Computed values

Within DFT-PBE, rhombohedral BiAs₃Al₄O₁₂ (R3m) is found to have a ΔHf of -2.03 eV per atom.
orthorhombic Si₅CGe₄ (Imm2) was studied in DFT (LDA) (remark: doubtful: it includes the strain energy of another functional's geometry), where its ΔHf equals 0.14 eV per atom.
trigonal Au₃Cu₃In₂Sn (P3m1) was studied in DFT-PBE, where its ΔHf equals 0.00 eV per atom.
Within DFT-PBE, rhombohedral NaLiTaNbO₆ (R3) is found to have a ΔHf of -2.62 eV per atom.
Within MACE-MPA-0+D3(BJ) (machine-learned potential), monoclinic LaLu₅Al₂O₁₂ (Cm) is found to have a ΔHf of -3.71 eV per atom.
rhombohedral Lu₂InSbO₆ (R3) was studied in DFT-PBE, where its ΔHf equals -2.32 eV per atom.
trigonal TaWS₃Te (P3m1) was studied in rev-vdW-DF2, where its ΔHf equals -0.82 eV per atom.
Within PBE+D3(BJ), trigonal HfSTe (P3m1) is found to have a ΔHf of -1.24 eV per atom.